Computed values

| crystal | system | theory | remark | E_pot relative to the resting slab plus the isolated projectile [eV] |
|---|---|---|---|---|
| Cl-terminated Si(100)-(2×1) (one Cl per dimer atom) | one impact of a neutral 25 eV Ne atom, incidence normal to the surface, impact site 0.1 Å from the uppermost Si atom, passing 0.75 Å from Cl sitting 1.9 Å above the top and 0.10 Å from Si sitting at the top, target at 0 K, taken at the strongest force on the projectile | RPBE on r2SCAN geometries | not checked against measurements; one trajectory, not a mean | 12.36 |
| bare (-111)-oriented monoclinic HfO2 surface | one impact of a neutral 25 eV Ne atom, at normal incidence, lateral offsets 0.80 Å from O (1.2 Å down from the top) and 1.59 Å from Hf (1.2 Å down from the top), surface at 0 K, at F_max on the projectile | PBEsol on r2SCAN geometries | not checked against measurements; one trajectory, not a mean | 10.28 |